Simulation summary

Calculations on BiSmO4 (C2/c) with r²SCAN yield a volume of 13.8 Å³/atom.